Simulation summary

Crystal; System; Theory; Remark; Result
the reaction SiF* → F* + Si* on Si-terminated NbSi2(10-12) precovered with 13.7 Si per nm²; 1.53 nm² cell; rev-vdW-DF2; "not checked against measurements; the surface itself rearranges; the layer has a lower arrangement that the search missed"; reaction energy (each species adsorbed separately) -0.36 eV
amorphous InGaZnO4 of low density (5.53 g/cm³); "Ga atom (bonded to 4 O; 3.43 Å from the defect) at an O vacancy with one H 2.7 Å away (charge -1; as H on metal; the missing O was bonded to 1 Ga and 2 Zn; the metals nearest to the vacant site are Ga at 1.4 Å, Zn at 1.8 Å, Ga at 2.9 Å, Zn at 3.4 Å and Ga at 3.7 Å)"; DFT-r2SCAN; "such values missed their lab check; a learned potential made the glass; metals trap two of the electrons, and in HSE06 such forms are almost never as stable as charge +1"; "quadrupole coupling C_Q of ⁷¹Ga -16.4 MHz; field-gradient asymmetry η 0.11"